Calculated properties

| Crystal | Symmetry | Theory | Result |
|---|---|---|---|
| RbLiMg3O4 | Cm | SevenNet-0+D3(BJ) (machine-learned potential) | volume 13 Å^3/atom |
| NaAg3HfS4 | P-43m | optB88-vdW | computed smallest direct gap 1.723 eV |